With DFT (r2SCAN), we obtain for the point defect C_O in monoclinic HfO2 (P21/c) (on O bonded to 4 Hf at 2.20 Å on average, magnetization 0 μB per cell at charge 0 and 1 μB per cell at charge -1) (remark: one charge is never the lowest (negative U); the spin is unsure; a lower electronic state was found; such values missed their lab check) a relaxation energy (charge 0, from the geometry of charge -1) of 1.66 eV.